{"formula": "SrHg3Ga", "sg": "I4mm", "xc": "r²SCAN", "remark": "without LO-TO splitting", "top zone-centre optical mode [cm^-1]": 172}